Simulation summary

According to r2SCAN with HSE06 band edges, a Pb substitutional on Y in monoclinic YAl3N4 (Cm) (atomically ordered alloy, each species in equilibrium with its pure elemental phase) (remark: not checked against measurements) has a formation energy ΔEf with the Fermi level at the center of the bandgap of 4.33 eV and a preferred defect charge q with the electron chemical potential at mid-gap of 1 e.
According to DFT-HSE06, a Ba substitutional on In in cubic InAl3As4 (P-43m) (atomically ordered alloy, each species in equilibrium with its pure elemental phase) (remark: not checked against measurements) has a formation energy ΔEf with the Fermi level at the center of the bandgap of 1.31 eV, a preferred defect charge q with the electron chemical potential at mid-gap of -1 e, a charge-state +2 formation energy (EF at the VB maximum) of 1.06 eV, a charge-state +1 formation energy (EF at the VB maximum) of 1.13 eV, a charge-state 0 formation energy (EF at the VB maximum) of 1.53 eV and a charge-state -1 formation energy (EF at the VB maximum) of 2.39 eV.
According to DFT-HSE06, a Mo substitutional on Sr in cubic STO (Pm-3m) (using elemental reference phases for the atomic chemical potentials) (remark: a hybrid suits this metal reservoir poorly; not checked against measurements) has a formation energy ΔEf with the Fermi level at the center of the bandgap of 2.49 eV, a preferred defect charge q with the electron chemical potential at mid-gap of 4 e, a charge-state +4 formation energy (EF at the VB maximum) of -4.17 eV, a charge-state +3 formation energy (EF at the VB maximum) of -2.17 eV, a charge-state +2 formation energy (EF at the VB maximum) of -0.01 eV and a charge-state +1 formation energy (EF at the VB maximum) of 2.80 eV.
At the r2SCAN with HSE06 band edges level, interstitial Au in zinc-blende GaP (F-43m) (with the pure elements as reservoirs) (remark: a lower state may be missing; not checked against measurements) shows a formation energy ΔEf with the Fermi level at the center of the bandgap of 3.17 eV and a preferred defect charge q with the electron chemical potential at mid-gap of 1 e.
At the DFT-HSE06 level, P at an interstitial site in luzonite-type Ga3AlAs4 (atomically ordered alloy, each species in equilibrium with its pure elemental phase) (remark: a lower state may be missing; not checked against measurements) shows a formation energy ΔEf with the Fermi level at the center of the bandgap of 3.30 eV, a preferred defect charge q with the electron chemical potential at mid-gap of 1 e, a charge-state +1 formation energy (EF at the VB maximum) of 2.47 eV, a charge-state 0 formation energy (EF at the VB maximum) of 3.32 eV and a charge-state -1 formation energy (EF at the VB maximum) of 4.28 eV.
At the r2SCAN with HSE06 band edges level, an Er substitutional on Al in cubic InAl3P4 (P-43m) (atomically ordered alloy, each species in equilibrium with its pure elemental phase) (remark: the guest's 4f shell is frozen; not checked against measurements) shows a formation energy ΔEf with the Fermi level at the center of the bandgap of -0.31 eV and a preferred defect charge q with the electron chemical potential at mid-gap of 0.00 e.
At the DFT-HSE06 level, a Te substitutional on Sb in cubic Al8SbAs7 (F-43m) (atomically ordered alloy, each species in equilibrium with its pure elemental phase) (remark: not checked against measurements) shows a formation energy ΔEf with the Fermi level at the center of the bandgap of -0.58 eV, a preferred defect charge q with the electron chemical potential at mid-gap of 1 e and a charge-state +1 formation energy (EF at the VB maximum) of -1.42 eV.
At the rev-vdW-DF2 with HSE06 band edges level, interstitial Ti in cubic Sc2O3 (Ia-3) (with the pure elements as reservoirs) (remark: a lower state may be missing; an unsure finite-size correction; not checked against measurements) shows a formation energy ΔEf with the Fermi level at the center of the bandgap of 0.75 eV and a preferred defect charge q with the electron chemical potential at mid-gap of 3 e.
At the DFT-HSE06 level, a Pb substitutional on Ga in cubic Ga7AlAs8 (F-43m) (chemically ordered alloy, 4a site, 4 As neighbors, mean bond length 2.46 Å, elemental reservoirs) (remark: not checked against measurements) shows a formation energy ΔEf with the Fermi level at the center of the bandgap of 1.73 eV, a preferred defect charge q with the electron chemical potential at mid-gap of 1 e, a charge-state +1 formation energy (EF at the VB maximum) of 0.99 eV and a charge-state 0 formation energy (EF at the VB maximum) of 2.39 eV.
According to DFT-HSE06, Ar at an interstitial site in cubic dysprosia (Ia-3) (using elemental reference phases for the atomic chemical potentials) (remark: a lower state may be missing; the guest's 4f shell is frozen; not checked against measurements) has a formation energy ΔEf with the Fermi level at the center of the bandgap of 4.69 eV, a preferred defect charge q with the electron chemical potential at mid-gap of 0.00 e, a charge-state 0 formation energy (EF at the VB maximum) of 4.69 eV and a charge-state -1 formation energy (EF at the VB maximum) of 9.93 eV.
At the r2SCAN with HSE06 band edges level, a Cu substitutional on Zn in orthorhombic MgZnO2 (Pmc21) (atomically ordered alloy, each species in equilibrium with its pure elemental phase) (remark: not checked against measurements) shows a formation energy ΔEf with the Fermi level at the center of the bandgap of 2.61 eV and a preferred defect charge q with the electron chemical potential at mid-gap of 0.00 e.
At the r2SCAN with HSE06 band edges level, a Re substitutional on Al in magnesium aluminum oxide spinel (using elemental reference phases for the atomic chemical potentials) (remark: not checked against measurements) shows a formation energy ΔEf with the Fermi level at the center of the bandgap of 6.14 eV and a preferred defect charge q with the electron chemical potential at mid-gap of 1 e.